* Ag2 Cd1 Se1 Si1 Te3 (No. 8), positive charge carriers (holes): HSE06+SOC absolute Seebeck coefficient S(T = 300 K) at doping level N = 1e+18 cm⁻³ 400 μV/K, absolute Seebeck coefficient S(T = 300 K) at doping level N = 1e+19 cm⁻³ 221 μV/K, absolute Seebeck coefficient S(T = 300 K) at doping level N = 1e+20 cm⁻³ 116 μV/K, absolute Seebeck coefficient S(T = 300 K) at doping level N = 1e+21 cm⁻³ 57 μV/K
* O6 Pb2 Sb1 Tm1 (No. 148), positive charge carriers (holes): r2SCAN+SOC absolute Seebeck coefficient S(T = 300 K) at doping level N = 1e+18 cm⁻³ 635 μV/K, absolute Seebeck coefficient S(T = 300 K) at doping level N = 1e+19 cm⁻³ 438 μV/K, absolute Seebeck coefficient S(T = 300 K) at doping level N = 1e+20 cm⁻³ 245 μV/K, absolute Seebeck coefficient S(T = 300 K) at doping level N = 1e+21 cm⁻³ 90 μV/K